Calculated properties

compound, symmetry, system, method, result, experiment
Ge11C, "P3m1, trigonal", -, SevenNet-0 (machine-learned potential), C44 21.40 GPa, -
rutile SnO2, "P4_2/mnm, tetragonal", +1% biaxial strain in the (001) plane, PBE+D3, calculated direct band gap 0.318 eV, SnO2 (P42/mnm): band gap = 3.6 eV (n-type)
ScNbMo2Fe2, Imm2, +0.5% uniaxial strain along [010], PBEsol, longest Nb–neighbour distance in the first coordination sphere 3.136 Å; avg. transverse strain ε_T -0.141 %, -
MnFeCo6, P4/mmm, on the lattice of MnFePt6, revPBE, density of states N(E) averaged over approximately E_F ± 0.2 eV 1.333 states/eV per atom; degree of spin polarisation around E_F -74.80 %; maximum site-projected spin moment 3.717 μ_B, -